| formula | space group | functional | volume-specific absorption cross-section σ_abs/V of a small sphere in H₂O (400–700 nm) [μm²/μm³] | volume-specific absorption cross-section σ_abs/V of a small sphere in H₂O (700–1350 nm) [μm²/μm³] |
|---|---|---|---|---|
| In₅Pd | Pmma, #51 | DFT (r2SCAN) | 7.7 | 1.8 |